Calculated properties

| compound | symmetry | case | functional | remark | result |
|---|---|---|---|---|---|
| AcFBrI | - | S_F defect in a sheet, 1 of 9 replaced | PBEsol | - | total magnetic moment per cell 1 Bohr magnetons; largest local spin magnetic moment μ_spin 0.471 Bohr magnetons |
| La8SnBi4Te3 | R-3m | In substituting for Bi (site 1 of 2), 1 in 8 | r²SCAN | - | density of states N(E) averaged over approximately E_F ± 0.4 eV 0.371 states/eV per atom |
| (100)-oriented YRu2GeSi surface | I4mm | 8.3 Å thick layer | LDA | - | density of states N(E) averaged over approximately E_F ± 0.2 eV 0.819 states/eV per atom |
| SrCa8Sb6 | R-3 | Se_Sb defect, 1 of 12 replaced | PBEsol | - | substitution energy -0.81 eV |
| Rb2KCu3AsP | R3m | - | PET-OMAD-S (machine-learned potential) | - | polycrystalline shear wave velocity 1.291 km/s; elastic-constant Debye temperature T_D 147.7 K |
| Sn5Ge4Si3 | Cm | V_Ge^0 defect (next to 2 Ge and 2 Si), 36 atoms per supercell, pure elements as reference | PET-OMat-S (machine-learned potential) | - | defect formation energy 0.46 eV |
| Ga2SeS | - | freestanding sheet | PBEsol+D3 | - | valence band maximum below the vacuum level 5.92 eV |
| TiPtCu4 | F-43m | Pd substituting for Pt, 25% Pd | r²SCAN | - | density of states N(E) averaged over approximately E_F ± 0.4 eV 0.482 states/eV per atom |
| La2Mn2O3Se2 | I4/mmm | - | PBEsol+DMFT | not the ground state | largest long-lived d-shell local moment in the paramagnetic state 4.731 Bohr magnetons; largest instantaneous d-shell moment m_inst 4.759 Bohr magnetons |
| Mg2GeSiO6 | Cc | - | revTPSS | - | average electron effective mass 0.40 m0 |
| (010)-oriented CaP4 surface | P21/c | 10.3 Å thick layer | BLYP | - | theoretical direct band gap 1.057 eV |
| TaSnPt2Se8 | Pm | Ta_i^0 defect, 24 atoms per supercell, pure elements as reference | r²SCAN+D3(BJ) | - | defect formation energy 0.65 eV |
| CsAgTeS3 | P21/c | Sb_S defect (site 3 of 3), 1 of 12 replaced | PBEsol+D3(BJ) | doubtful | total magnetic moment per cell 0.333 Bohr magnetons; largest local spin magnetic moment μ_spin 0.160 Bohr magnetons |
| NbO-type tungsten mononitride | - | V_W^0 defect, 48-atom host supercell | r²SCAN | - | density of states N(E) averaged over approximately E_F ± 0.4 eV 0.247 states/eV per atom |
| Ga4Al2As5Sb | P1 | neutral As vacancy (site 1 of 5), 24-atom cell | PBEsol | - | theoretical energy gap between occupied and unoccupied states 0.000 eV |
| Mn3V2PtC2 | Cm | - | r²SCAN | doubtful: the cell and its end members may not have kept one structure | excess enthalpy over a mechanical mixture of Immm V5PtC2 and Immm Mn5PtC2 -17.37 meV atom⁻¹ |